* wolframite indium orthotantalate (P2/c, No. 13): r2SCAN average bond length from Ta to its 6 closest atoms 2.006 Å
* Al6PAsSb4 (P1), neutral P interstitial, 48-atom cell, from the pure elements: LAK (remark: doubtful: it includes the strain energy of another functional's geometry) E_form 2.35 eV
* fluorite calcium difluoride, Cd(Ca) defect, substitution level 1/16: PBEsol substitution energy 5.38 eV
* MgRh4Zr3(11-20) slab (R-3m, No. 166), film thickness 6.8 Å: HSE03 work function φ 4.07 eV
* zircon lutetium vanadate(100) slab, film thickness 10.5 Å: HSE06 γ_surf 0.56 J/m2
* AlIn4N6Sc (C2, No. 5), neutral V(In) defect (site 3 of 4), 36-atom supercell, elemental reference states: SevenNet-0+D3(BJ) (machine-learned potential) E_form 6.48 eV
* SrCaNI (P63mc), Te substituting for I, 1 in 8: HSE06 (remark: doubtful: a missing or small moment may come from starting with too little spin, or none) calculated largest spacing between adjacent energy levels near the Fermi level 2.820 eV, total spin magnetic moment of the cell 0.000 μ_B, maximum local spin moment 0.000 μ_B
* Co3FePd2 (P-3m1, No. 164): PBEsol stiffness matrix element C13 157.5 GPa, stiffness matrix element C33 360.5 GPa, stiffness matrix element C44 56.94 GPa, maximum local spin moment 2.580 μ_B, ν (Hill average) 0.355, polycrystalline longitudinal sound velocity 5.451 km/s
* PbS5Sr4(110) slab (I4/m, No. 87), film thickness 13.3 Å: HSE06 ionization potential 4.33 eV
* Na2SO3 (disodium sulfite) (P-3, No. 147), neutral V(Na) defect (site 3 of 3), supercell size: 36 atoms: r2SCAN total spin magnetic moment of the cell 1 μ_B, maximum local spin moment 0.139 μ_B
* NbRuTaW(110) slab (F-43m, No. 216), film thickness 6.7 Å: TASK work function φ 4.30 eV
* As2Ca2Cd(110) slab (Cmc21, No. 36), film thickness 12.4 Å: HSEsol EA 2.37 eV